First-principles data

formula	symmetry	functional	result
cubic CuCdCr4Se8 (copper cadmium chromium selenide)	F-43m, no. 216	r2SCAN meta-GGA	nearest-neighbour Cu–Se distance 2.44 Å; nearest-neighbour Cr–Se distance 2.53 Å; nearest-neighbour Cd–Se distance 2.56 Å
Pb2TcBr8	C2/m	r2SCAN+rVV10	nearest-neighbour Tc–Br distance 2.52 Å; nearest-neighbour Pb–Br distance 2.86 Å
HfZrCo2Ir2Zn2	P-4m2	r2SCAN meta-GGA	nearest-neighbour Co–Zn distance 2.67 Å; nearest-neighbour Hf–Co distance 2.67 Å; nearest-neighbour Hf–Ir distance 2.67 Å; nearest-neighbour Ir–Zn distance 2.67 Å; nearest-neighbour Zr–Co distance 2.69 Å
tetragonal NH4AlBr4	I41/a, no. 88	r2SCAN+rVV10	nearest-neighbour N–H distance 1.03 Å; nearest-neighbour Al–Br distance 2.31 Å
EuPdPtAl2	P4/nmm	r2SCAN meta-GGA	nearest-neighbour Pt–Al distance 2.50 Å; nearest-neighbour Pd–Al distance 2.51 Å; nearest-neighbour Eu–Pt distance 3.31 Å
orthorhombic La2CoRhSi4 (lanthanum cobalt rhodium silicide)	Amm2, no. 38	r2SCAN meta-GGA	nearest-neighbour Co–Si distance 2.34 Å; nearest-neighbour Rh–Si distance 2.34 Å; shortest Si–Si distance 2.41 Å; nearest-neighbour La–Si distance 3.17 Å
monoclinic Mn7CrO16 (manganese chromium oxide)	P2/m, no. 10	r2SCAN+U	nearest-neighbour Mn–O distance 1.90 Å; nearest-neighbour Cr–O distance 1.92 Å
hexagonal K3V2Cl9 (potassium vanadium chloride)	P63/mmc, no. 194	r2SCAN+U+rVV10	nearest-neighbour V–Cl distance 2.29 Å; nearest-neighbour K–Cl distance 3.35 Å